Calculated properties

Q: What does r2SCAN+D3(BJ) give for TiWS₂Se₂ (P-6m2, No. 187) (-1.2% biaxial strain in the (0001) plane)?
A: The a is 3.276 Å, the c-axis lattice parameter is 12.52 Å, the density is 6.475 g/cm³, the mean nearest-neighbour distance is 2.472 Å, the d_min(Ti–first shell) is 2.418 Å and the distance from Ti to its farthest first-shell neighbor is 2.418 Å.

Q: What does DFT (PBEsol) give for PtAlW₂ (Pmmm, No. 47)?
A: The lowest Γ-point phonon frequency excluding acoustic modes (imaginary reported as negative) is 42.30 cm-1.

Task: estimate the DD-RSH-CAM result for semseyite (Pb₉Sb₈S₂₁) (+3.38% shear strain between [100] and [010]).
Answer: calculated direct band gap 2.256 eV
In experiments on unstrained Pb9Sb8S21 (semseyite, C2/c), the band gap is 1.5 eV.

Q: What does MGGAC give for BiCu₂Ba₂As (P-6m2, No. 187)?
A: The density of states within about 0.4 eV of the Fermi energy is 0.176 states/eV per atom.

Task: estimate the DFT (PBEsol) result for Pd₃Ba₂O₅ (Cmmm, No. 65) (at 10 GPa).
Answer: volume per atom 14.1 Å³/atom

Q: What does r2SCAN meta-GGA give for Sc2TaNbO8 (Pnc2) (at 8 GPa)?
A: The electron band mass is 1.85 m0.

Q: What does MACE-MPA-0 (machine-learned potential) give for In₃BP₃As (P3m1, No. 156)?
A: The formation energy is 0.08 eV atom⁻¹.

Q: What does HLE17 give for InSrPbSbO₆ (F-43m, No. 216) (on the lattice of PbSrBiSbO6)?
A: The electron band mass is 0.19 m0.

Task: estimate the DFT (PBEsol) result for AgLiSO₄ (I-4, No. 82).
Answer: a 5.064 Å, c-axis lattice parameter 7.513 Å, density 3.634 g/cm³ and mean nearest-neighbour distance 1.679 Å

Q: What does DFT (PBEsol) give for Ti₅Ru₆W (Cmmm, No. 65)?
A: The bulk modulus B is 248 GPa.

Q: What does rVV10 give for Ga2Se2Te (R3m)?
A: The density of states within about 0.2 eV of the Fermi energy is 0.343 states/eV per atom.

Q: What does r2SCAN meta-GGA give for Pd₄Pt₂La₂B (I4/mmm, No. 139) (-2% biaxial strain in the (001) plane)?
A: The volume per atom is 17.2 Å³/atom.